[PBEsol] TaGe2 (Pnma) (remark: doubtful: two programs disagree under PBEsol): extinction coefficient at 589 nm = 1.428
[r²SCAN] Sn2BiAsSe2S3 (Cm) (remark: doubtful): extinction coefficient at 589 nm = 2.237
[AM05] Hg2ZnSeTe2 (P3m1), at p = 6 GPa (remark: doubtful): extinction coefficient at 589 nm = 1.226
[revPBE0] As4Se2S3 (C2/c), [100] axis strained uniaxially by -2.4% (remark: doubtful): extinction coefficient at 589 nm = 0.001
[r²SCAN] InGa3PSb3 (Amm2), (100)-plane biaxial strain: -3% (remark: doubtful): extinction coefficient at 589 nm = 1.024
[r²SCAN] Mn3Ta5 (P4/mmm) (remark: doubtful): extinction coefficient at 589 nm = 3.704
[GW (G₀W₀@HSE06)] Pb3CdSe4 (Amm2), at 3 GPa (remark: doubtful): extinction coefficient at 589 nm = 0.941
[PBEsol] Ru4Pd4Ni (I4/mmm), [001] axis strained uniaxially by +3% (remark: doubtful: two programs disagree under PBEsol): extinction coefficient at 589 nm = 5.723
[TPSSh] GdGaO3 (Pm-3m): extinction coefficient at 589 nm = 0.000
[r²SCAN] Mg2Sn2STe3 (P4mm) (remark: doubtful): extinction coefficient at 589 nm = 1.520
[r²SCAN] YLu2Au3 (P4/mmm) (remark: doubtful): extinction coefficient at 589 nm = 2.460
[PBEsol] V2Cu5Pd (P-4m2) (remark: doubtful): extinction coefficient at 589 nm = 2.981